rev-vdW-DF2 run on FeSbTe [P21/c] finished: calculated density = 8.28 g/cc, energy relative to competing phases = -23 meV per atom; vs lab value: density 7.97 g/cm³ (arsenopyrite type, 298 K, X-ray density)